DFT results

formula & system & functional & remark & electron work function [eV] \\
\hline
NbAsSe₅ & substitutional tantalum on the niobium site (TaNb) in a sheet, sublattice concentration 1/4 & HSE12s & doubtful: the k-mesh, or the interpolation on it, may be too coarse & 4.92 \\